Simulation summary

Within r²SCAN, monoclinic Al6GaZn2 (C2/m) is found to have a CIELAB lightness of 97, an a* coordinate in CIELAB color space of 0.00, a b* (CIELAB color) of 0.00 and a CIELAB chroma of 0.00.
SrNi2As2 (P4/nmm) was studied in r²SCAN, where its CIELAB lightness equals 72, its a* coordinate in CIELAB color space equals 1, its b* (CIELAB color) equals 23 and its CIELAB chroma equals 23.
BaAg4In6 (P-6m2) was studied in r²SCAN, where its CIELAB lightness equals 89, its a* coordinate in CIELAB color space equals -1, its b* (CIELAB color) equals 2 and its CIELAB chroma equals 2.
rhombohedral Sc8Ge3Te4S (R-3m) was studied in r²SCAN, where its CIELAB lightness equals 68, its a* coordinate in CIELAB color space equals 5, its b* (CIELAB color) equals 1 and its CIELAB chroma equals 5.
Within r²SCAN, tetragonal Zn3Pd12As (P4/mmm) is found to have a CIELAB lightness of 83, an a* coordinate in CIELAB color space of 1, a b* (CIELAB color) of 1 and a CIELAB chroma of 1.
Within r²SCAN, hexagonal Hg3CsF9 (P6/mmm) is found to have a CIELAB lightness of 50, an a* coordinate in CIELAB color space of 12, a b* (CIELAB color) of 34 and a CIELAB chroma of 36.
Within r²SCAN, trigonal Zn2SrBaGe2 (P-3m1) is found to have a CIELAB lightness of 74, an a* coordinate in CIELAB color space of -2, a b* (CIELAB color) of 13 and a CIELAB chroma of 13.
Within r²SCAN, orthorhombic SnNiTm (Pnma) is found to have a CIELAB lightness of 73, an a* coordinate in CIELAB color space of 5, a b* (CIELAB color) of 3 and a CIELAB chroma of 5.
Within r²SCAN, tetragonal ZnCaAs2 (P4/nmm) is found to have a CIELAB lightness of 56, an a* coordinate in CIELAB color space of 8, a b* (CIELAB color) of -12 and a CIELAB chroma of 15.
cubic PtEuGe (P2_13) was studied in r²SCAN, where its CIELAB lightness equals 75, its a* coordinate in CIELAB color space equals 2, its b* (CIELAB color) equals 0.00 and its CIELAB chroma equals 2.
orthorhombic Ag2IrCa3 (Cmmm) was studied in r²SCAN, where its CIELAB lightness equals 84, its a* coordinate in CIELAB color space equals -1, its b* (CIELAB color) equals 9 and its CIELAB chroma equals 9.
cubic GaCu6Ca12 (Im-3) was studied in r²SCAN, where its CIELAB lightness equals 83, its a* coordinate in CIELAB color space equals -5, its b* (CIELAB color) equals 9 and its CIELAB chroma equals 11.
LaIrGaN (P4/nmm) was studied in r²SCAN, where its CIELAB lightness equals 62, its a* coordinate in CIELAB color space equals -4, its b* (CIELAB color) equals -8 and its CIELAB chroma equals 9.
Within r²SCAN, WCo7 (Fm-3m) is found to have a CIELAB lightness of 85, an a* coordinate in CIELAB color space of -1, a b* (CIELAB color) of 2 and a CIELAB chroma of 2.
Y3Ir2 (P-3m1) was studied in r²SCAN, where its CIELAB lightness equals 76, its a* coordinate in CIELAB color space equals -2, its b* (CIELAB color) equals 2 and its CIELAB chroma equals 3.
orthorhombic IrZr (Cmcm) was studied in r²SCAN, where its CIELAB lightness equals 79, its a* coordinate in CIELAB color space equals -2, its b* (CIELAB color) equals 4 and its CIELAB chroma equals 4.
Tm2Ni21B6 (Fm-3m) was studied in r²SCAN, where its CIELAB lightness equals 78, its a* coordinate in CIELAB color space equals 2, its b* (CIELAB color) equals 6 and its CIELAB chroma equals 6.
Within r²SCAN, monoclinic La5B2N6 (C2/m) is found to have a CIELAB lightness of 55, an a* coordinate in CIELAB color space of -1, a b* (CIELAB color) of -3 and a CIELAB chroma of 3.
Within r²SCAN, Li4Ag4Al (I4/mmm) is found to have a CIELAB lightness of 91, an a* coordinate in CIELAB color space of -2, a b* (CIELAB color) of 10 and a CIELAB chroma of 10.
orthorhombic Ga4ZnMg (Pmmm) was studied in r²SCAN, where its CIELAB lightness equals 95, its a* coordinate in CIELAB color space equals 0.00, its b* (CIELAB color) equals -1 and its CIELAB chroma equals 1.
Within r²SCAN, tetragonal Zn2Cu4La (I4/mmm) is found to have a CIELAB lightness of 81, an a* coordinate in CIELAB color space of 4, a b* (CIELAB color) of 3 and a CIELAB chroma of 6.
Within r²SCAN, ZrTi2TaN4 (P2/m) is found to have a CIELAB lightness of 93, an a* coordinate in CIELAB color space of -2, a b* (CIELAB color) of 16 and a CIELAB chroma of 17.
Within r2SCAN+rVV10, monoclinic PtY4AsTe2 (P2/m) is found to have a CIELAB lightness of 61, an a* coordinate in CIELAB color space of -3, a b* (CIELAB color) of -9 and a CIELAB chroma of 9.
Within r²SCAN, tetragonal RhCaBN (P4/nmm) is found to have a CIELAB lightness of 76, an a* coordinate in CIELAB color space of 1, a b* (CIELAB color) of 1 and a CIELAB chroma of 2.